Calculated properties

Crystal  System  Method  Remark  Result
single NO molecule on a free-standing h-BN monolayer with a pore formed by removing one six-membered ring and passivating each of the 6 edge atoms with one H  physisorbed  HSE06-D3(BJ) on r2SCAN+rVV10 geometries  the molecule can also react with the sheet  total m_spin 1 Bohr magnetons; computed HOMO–LUMO gap at the Γ point in a periodic sheet of 72 atoms 2.81 eV
O vacancy with added 2 H near the interface of Al2O3 on Si(001)  0.2 Å into the amorphous Al2O3 from interface 1, the upper (001) face of Si against Al2O3  DFT-HSE06  one site in one model  total spin magnetization in charge state 0 0.00 Bohr magnetons
N dangling bond (backed by two Si) with added H near the interface of nitrided SiO2 on Si0.75Ge0.25(110) strained to Si  0.2 angstroms inside the Si0.75Ge0.25 from interface 2  DFT-HSE06  one site in one model  total spin magnetization in charge state 0 0.00 Bohr magnetons
N dangling bond (backed by three Ga) with added F near the interface of Al2O3 on GaN(0001)  Al2O3/GaN interface 2, nitrogen-polar (000-1) orientation of the GaN, 1.3 Å into the GaN  DFT-HSE06  one site in one model; the passivant doesn't stay bonded at the defect; the defect moves or rebonds away from this site  total spin magnetization in charge state -2 0.00 Bohr magnetons; F–Al bond length, the shortest bond of the F atom, in charge state -2 1.864 Å; IAO partial charge on F (charge state -2) -0.51 e
I_S in free-standing monolayer 2H-MoS2  -  DFT-HSE06  such sites, shapes and spins missed their lab check  M_tot (spin only, q = +1) 0.0 Bohr magnetons; shortest I–Mo interatomic distance at charge +1 2.74 Å; Bader charge of I for the defect in charge state +1 -0.12 e; M_tot (spin only, q = 0) 1 Bohr magnetons; shortest I–Mo interatomic distance at charge 0 2.80 Å; Bader charge of I for the defect in charge state 0 -0.21 e
oxygen vacancy with 2 incorporated hydrogen atoms near the interface of amorphous HfO2 on amorphous InGa3Zn2O8  2.0 Å into the a-HfO2 from interface 1  DFT-HSE06  one site in one model  total spin magnetization in charge state 0 0.00 Bohr magnetons
interstitial H in the near-interface region of a pseudomorphic Al0.25Ga0.75N/GaN(0001) heterostructure  5.0 Å into the Al0.25Ga0.75N from interface 1, the Ga face, (0001), of GaN against Al0.25Ga0.75N, bonded to 1 Ga + 1 N at charge +1, bonded to 1 Al + 2 Ga at charge -1  DFT-HSE06  one site in one model  total spin magnetization in charge state 0 1 Bohr magnetons; IAO partial charge on H (charge state 0) 0.04 e; Hirshfeld spin moment of the H atom carrying the most spin, charge state 0 0.35 Bohr magnetons
Bi_Se in free-standing monolayer 2H-WSe2  -  DFT-HSE06  the spin is unsure; such sites, shapes and spins missed their lab check  M_tot (spin only, q = +1) 2 Bohr magnetons
a Si dangling bond (backed by three Si) near the interface of HfO2/SiO2 on Si(001) (model 2)  0.6 Å into the Si from interface 4, the lower (001) face of Si against SiO2  DFT-HSE06  one site in one model  total spin magnetization in charge state +1 0.00 Bohr magnetons; Si–Si bond length, the shortest bond of the Si atom, in charge state +1 2.299 Å; IAO partial charge on Si (charge state +1) 0.24 e
O-vacancy defect near the interface of an amorphous SiO2 film on amorphous InGaZnO4  site in the amorphous SiO2 film, 4.1 Å off interface 1, CN = 2 (Si)  DFT-HSE06  one site in one model  total spin magnetization in charge state +1 1 Bohr magnetons; d_min(Si–Si) across the vacancy, q = +1 4.46 Å; Hirshfeld spin moment of the Si atom carrying the most spin, charge state +1 0.69 Bohr magnetons
one B atom on pristine 2D SiO2 (freestanding hexagonal bilayer)  at the transition state for permeation  RPBE-D3(0) on r2SCAN+rVV10 geometries  -  total m_spin 1 Bohr magnetons
Al_Zn-H complex near the a-Al2O3/a-InGaZn4O7 interface  0.1 Å into the a-InGaZn4O7 from interface 1  DFT-HSE06  one site in one model; the passivant doesn't stay bonded at the defect; its depth differs with its charge  total spin magnetization in charge state +2 0.00 Bohr magnetons